Simulation summary

WIn₃Al₃O₁₂ (No. 146); r2SCAN; D_calc 6.383 g cm⁻³; mean nearest-neighbour (NN) spacing 1.915 angstrom; a 9.259 angstrom; c 8.424 angstrom; average distance between Al and its 6 nearest neighbours 2.038 angstrom; average distance between In and its 6 nearest neighbours 2.193 angstrom